| formula | symmetry | case | functional | result |
|---|---|---|---|---|
| MnCrO3 | P-1 | - | r²SCAN | net spin moment 0.00 μB per atom |
| LiIn | Fd-3m | compare: mixture | BEEF-vdW | BEEF-vdW formation energy -0.218 eV/atom; BEEF-vdW ensemble standard deviation of the formation energy 0.081 eV/atom; ensemble error estimate for the energy with respect to the mixture of competing phases 11 meV atom⁻¹; fraction of the ensemble in which it is lower in energy than the mixture of competing phases 6 % |
| KUCu2P2 | P-3m1 | - | GGA-PBE | ρ_calc 6.29 g cm⁻³; formation energy with respect to competing phases 36 meV atom⁻¹; cohesion energy 4.03 eV/atom; density of states at the Fermi level 0.50 per eV per atom |
| VCrRh6 | Fm-3m | - | r²SCAN | volume per atom 13.5 Å3/atom |
| Sr2NI | R-3m | - | r²SCAN | ρ_calc 4.85 g cm⁻³; cohesion energy 3.71 eV/atom |
| TiBeB | Cmcm | - | GGA-PBE | ρ_calc 3.36 g cm⁻³; formation energy with respect to competing phases 445 meV atom⁻¹; cohesion energy 5.28 eV/atom; density of states at the Fermi level 0.56 per eV per atom |
| CsAgCoTe2 | Cccm | double counting: following, kelvin: 600 | PBEsol+DMFT at 600 K | magnetic-ion contribution to the states at the poorer edge of that gap 57 % |
| YRhGe2 | Immm | - | GGA-PBE | volume per atom 19.1 Å3/atom |
| ThCoRuB2 | C2/c | - | r²SCAN | ρ_calc 10.04 g cm⁻³; cohesion energy 6.40 eV/atom; density of states at the Fermi level 0.44 per eV per atom |
| TlCa2SbTe4 | R3m | - | r²SCAN | net spin moment 0.00 μB per atom |
| Ba2AgIrO6 | I4/m | - | r²SCAN | ΔH_f -1.67 eV/atom |
| O3-NaVO2 | - | - | r2SCAN+rVV10 | theoretical band-gap energy 0.46 eV |
| CsMnO2 | I-42d | - | r2SCAN+U | ρ_calc 4.83 g cm⁻³; formation energy with respect to competing phases 120 meV atom⁻¹; density of states at the Fermi level 0.32 per eV per atom |
| ZrTaNi2Si2 | P-62m | - | r²SCAN | volume per atom 14.1 Å3/atom |
| Be(BF4)2 | C2 | gap: HSE06 | the Bethe-Salpeter equation (on r2SCAN's bands, from HSE06's gap) | first bright exciton energy (based on the HSE06 gap) 8.98 eV |
| SrFeScO4 | C2/m | - | r2SCAN+U+rVV10 | ΔH_f -2.91 eV/atom |
| Cd(OH)2·H2O | Cmc21 | - | r2SCAN+D3 | ρ_calc 3.91 g cm⁻³; formation energy with respect to competing phases 23 meV atom⁻¹ |
| MnCoRhP | P4/nmm | - | r²SCAN | volume per atom 12.2 Å3/atom |
| LaCeNi4As4 | P4/mmm | - | r²SCAN | largest local moment 0.86 Bohr magnetons; μ_0M_s 0.00 T; absolute value of the spin polarization at E_F 0.0 %; energy of the lowest non-ferromagnetic order relative to the ferromagnetic state -11 meV per magnetic atom |
| LaMoO3 | Pnma | - | r²SCAN | net spin moment 0.00 μB per atom |
| Cs2HfBr6 | P63mc | - | r2SCAN+rVV10 | net spin moment 0.00 μB per atom |
| Ni3TeO6-type Mn2ScSbO6 | - | - | r2SCAN+rVV10 | ρ_calc 5.40 g cm⁻³; formation energy with respect to competing phases 50 meV atom⁻¹; cohesion energy 5.47 eV/atom |
| BaMg3Se4 | P-3m1 | - | r²SCAN | ρ_calc 4.58 g cm⁻³; formation energy with respect to competing phases 110 meV atom⁻¹; cohesion energy 3.75 eV/atom |
| FeNi | P4/nmm | - | r²SCAN | ΔH_f -0.03 eV/atom |